DFT results

* Ta3W3Mo2 [#35]: r2SCAN+SOC density of states within about 0.2 eV of the Fermi energy 0.600 states/eV per atom
* Pd2Ni3In2 [#12], +1.5% [100]/[010] shear strain: HSEsol density of states within about 0.2 eV of the Fermi energy 0.376 states/eV per atom, strain energy Es 0.592 meV/atom, stress in shear 0.962 GPa